DFT results

Task: estimate the r²SCAN+rVV10//rev-vdW-DF2 result for CO-precovered Mo(110) (10.7 CO per nm²) with adsorbed CH₃CH(CH₃)OH (1.12 nm² cell) (remark: the same calculation in rev-vdW-DF2 missed its lab check on clean surfaces).
Answer: adsorbate binding energy (negative = attractive) -0.26 eV

Task: estimate the ωB97M-V//r²SCAN+rVV10 result for TaCl₅ on an isolated monolayer of WSe₂ (coverage 0.66 per nm², intact) (remark: not checked against measurements).
Answer: electronic adsorption energy ΔE_ads, exothermic negative -0.60 eV